DFT results

formula  symmetry  case  functional  remark  result
GeCl2(OH)2⁻(g) → GeCl2(OH)⁻(g) + OH(g)  -  -  ωB97M-V//ωB97X-D3(BJ)  not checked against measurements  dissociation energy at 0 K 2.01 eV
bare wurtzite ZnO(10-10)  -  etch step CH3F(g) → CH3 (on 1 O) + F (on 2 Zn) (CH3F breaking its C-F bond), 1.34 nm² cell  r2SCAN+rVV10  charges from the smooth valence density  Bader charge of the reacting Zn atom at the transition state 1.32 e; Bader charge of the reacting O atom at the transition state -1.14 e; Bader charge of the reacting C atom at the transition state 0.07 e; Bader charge of the reacting F atom at the transition state -0.67 e
amorphous In-Ga-O with In:Ga = 1:5  -  In atom (neighbours O at 2.08, 2.10, 2.11, 2.23, 2.24 and 2.33 Å; nearest metal Ga at 2.96 Å; 3.99 Å from the defect) at an O vacancy holding one H (charge 0; as H on metal; the missing O was bonded to 3 Ga; nearest metals Ga at 1.6 Å, Ga at 1.9 Å, Ga at 2.3 Å, Ga at 3.4 Å and Ga at 3.6 Å)  LAK on r2SCAN geometries  a learned potential made the glass; this form is never the stable one in HSE06  net s spin on the atom (in its PAW sphere) 0.001 electrons; net p spin on the atom (in its PAW sphere) -0.001 electrons; net d spin on the atom (in its PAW sphere) 0.000 electrons
two-dimensional GeSe monolayer with the SnS-type lattice  -  at +1% biaxial strain, uniform polarization reversal at fixed lattice  LDA  not checked against measurements  switching barrier 25.80 meV per 4-atom cell
decomposition CHNH2* → CHNH* + H* over Ni-terminated δ-Ni2Si(100), indexed with b < a < c  -  -  optB88-vdW//rev-vdW-DF2  the same calculation in rev-vdW-DF2 missed its lab check  activation barrier from the adsorbed reactant 0.91 eV
hydroxylated monoclinic HfO2(001), with 7.6 bridging OH per nm²  -  reaction O-H* + WF6 → O-WF5* + HF (first ligand exchange), 1.06 nm² cell  transition-state theory on r2SCAN+rVV10  this method missed its lab check on barriers; a barrierless path may exist; other bonds change too; the saddle may be that of another motion  log10 of the rate of crossing the barrier in s⁻¹ (from the gas at 1 Torr, per free site, 400 °C) 3.6; log10 of the rate constant of crossing the barrier in s⁻¹ (from an intermediate, 100 °C) -0.3; log10 of the rate constant of crossing the barrier in s⁻¹ (from an intermediate, 200 °C) 2.4; log10 of the rate constant of crossing the barrier in s⁻¹ (from an intermediate, 300 °C) 4.2; log10 of the rate constant of crossing the barrier in s⁻¹ (from an intermediate, 400 °C) 5.5
NH2* + O* -> NH* + OH* on Ir (211)  -  -  optB88-vdW//rev-vdW-DF2  the same calculation in rev-vdW-DF2 missed its lab check; the barrier may be too low, as DFT didn't follow the whole path; a much lower path may exist  activation barrier from the separately adsorbed reactants 1.85 eV
SnTi2C MAX phase  -  -  r2SCAN+SOC  not checked against measurements  squared Drude plasma energy (along a) 26.6 eV²; squared Drude plasma energy (along c) 10.2 eV²
the gas-phase reaction AlMe2(OEt) → AlHMe2 + MeCHO  -  -  PBE0-D3(BJ)  not checked against measurements  reaction enthalpy at 298 K 205.0 kJ/mol; reaction entropy at 298 K and 1 bar 157 J/(mol K)
gas-phase dissociative electron attachment e⁻ + PH(OMe) → P(OMe)⁻ + H  -  -  r2SCAN-D4//ωB97X-D3(BJ)  not checked against measurements  thermochemical threshold energy at 0 K 2.45 eV
cubic Cu  Fm-3m, #225  C atoms randomly occupying interstitial sites, 5.8 per 100 lattice sites, atoms at rest, averaged over directions  PBEsol + Kubo-Greenwood  not checked against measurements  residual resistivity 44.3 μΩ cm; residual resistivity per defect concentration 7.7 μΩ cm per % of sites
hydrogenated amorphous carbon (a-C:H) with 36% H (modelled as C96H54)  -  one He atom, at one cell's bottleneck, centred 1.75 Å from the nearest atom of the undisturbed glass, closest contact He to H 1.84 Å  rev-vdW-DF2 on r2SCAN+rVV10 geometries  not checked against measurements; the glass is a bond-switching model  barrier to permeation (highest point of the easiest path through the glass, relative to the free gas) 0.26 eV; barrier to diffusion (highest point of the easiest path through the glass, relative to the lowest site) 0.32 eV
P42/nmc tetragonal Hf0.5Zr0.5O2, B on 12.5% of cation sites, compensating O vacancies on 3.12% of O sites  -  stress-free, one quasi-random Hf14Zr14B4O62 cell  r2SCAN+rVV10  the tetragonal cell is distorted, and is tetragonal only on average  density 7.669 g/cm³
trigonal W2C  P-31m, #162  diffusion of interstitial aluminum  r²SCAN  -  Bader charge of Al (in the lowest state) 1.80 e; magnetic moment of Al (in the lowest state) 0.0 μB; relaxation volume (in the lowest state) 12.5 Å³; shortest Al-C distance (in the lowest state) 2.16 Å; shortest Al-W distance (in the lowest state) 2.45 Å
monoclinic ZrO2  P21/c  Ba on Zr's site, charge -2, atom: Zr with 7 O at 1.94 to 2.28 Å, 4.0 Å from the defect  PBEsol ΔSCF on r2SCAN geometries  such values missed their lab check, which had only other elements; HSE06 may give another structure  core-level Zr 3d binding-energy shift (relative to the perfect crystal) -0.53 eV
pair of neutral B and Fe atoms in vacuum  -  lowest electronic state found, positive if the Fe end is positive  scalar-relativistic r2SCAN  -  dipole moment (0.35 Å apart) -2.28 D; dipole moment (0.4 Å apart) -2.66 D; dipole moment (0.45 Å apart) -2.97 D; dipole moment (0.5 Å apart) -3.22 D; dipole moment (0.6 Å apart) -3.43 D; dipole moment (0.7 Å apart) -2.84 D
gaseous B(CF3)3⁻  -  doublet, anion of: tris(trifluoromethyl)borane  ωB97X-D3(BJ)  -  zero-point energy 1.237 eV
a-InGaZnO4  -  In atom (bonded to 6 O; 3.66 Å from the defect) at an O vacancy holding one H (charge +1; as H on metal; the missing O was bonded to 1 In, 2 Ga and 1 Zn; nearest metals Ga at 1.8 Å, Zn at 2.1 Å, In at 2.3 Å, Ga at 2.3 Å and Ga at 3.4 Å)  r²SCAN  such values missed their lab check, which had only other elements; a learned potential made the glass  quadrupole coupling C_Q of ¹¹⁵In 204 MHz; field-gradient asymmetry η 0.39
densified SiO2 glass  -  one Kr atom, at one cell's bottleneck, in a ring of 9 Si and 9 O atoms, centred 1.43 Å from the nearest atom of the undisturbed glass, closest contact Kr to O 2.59 Å  r2SCAN+rVV10  the glass is a bond-switching model  length of the hop over the barrier 7.7 Å; largest net move of an atom of the glass in the hop over the barrier 0.4 Å; barrier of that single hop from its shallower side (at coarser settings) 3.06 eV; barrier of that single hop from its deeper side (at coarser settings) 3.10 eV
gas-phase dissociation MoCp(allyl)(CO) → MoCp(allyl) + CO  -  -  PBE0-D3(BJ)//ωB97X-D3(BJ)  not checked against measurements; a ground state's spin is unsure  bond dissociation energy at 0 K 2.04 eV
reaction 2 Co(CH2CHCH2)(CO)3(g) + SiH2Cl2(g) → Co2Si(s) + C2H4(g) + 2 C2H2(g) + 6 CO(g) + H2(g) + 2 HCl(g)  -  -  ωB97M(2) with measured sublimation enthalpies and rev-vdW-DF2's formation energy of the solid  the same calculation in ωB97M-V missed its lab check  reaction enthalpy at 298 K 11.74 eV
tetragonal AlTiN2  I41/amd, #141  Co_{i}, an ordered alloy  r²SCAN  not checked against measurements  solution energy (against bulk Co) 6.43 eV
OH-terminated amorphous Al2O3 (7.2 OH nm⁻²)  -  MoCl5 adsorbed, 1.11 nm² cell  transition-state theory on HSE06-D3(BJ)//r2SCAN+rVV10  not checked against measurements; includes a rearrangement of the surface; one patch of a glass that a learned potential made; the reference surface relaxed to a lower form; the slab has a lower form  Arrhenius activation energy of molecular desorption (250 °C) 2.26 eV; log10 of the rate constant of molecular desorption in s⁻¹ (150 °C) -9.2; log10 of the rate constant of molecular desorption in s⁻¹ (250 °C) -4.0; log10 of the rate constant of molecular desorption in s⁻¹ (350 °C) -0.5; log10 of the rate constant of molecular desorption in s⁻¹ (450 °C) 2.0
reaction of aqueous HF plus H3O⁺ that breaks the Hf–N bond in a Hf(OH)3-NH2 cluster representing the oxidized surface of hafnium nitride  -  3 further explicit waters, etchant at 1 mol/L, its parts already together, a path on which the metal first binds the new group  LC-ωPBE-D3(BJ)/SMD//B3LYP-D4  this method missed its lab check; the metal has fewer neighbors than in many solids, so may react far more easily than its film; the metal may hold too few waters; ωB97M-V's barriers on metals are below measured ones  Gibbs energy barrier at 25 °C (largest rise from the reactants or any minimum reached first) 57.5 kJ/mol; log10 of the Eyring rate per bond in s⁻¹ (25 °C, 1 mol/L of preassociated etchant) 2.7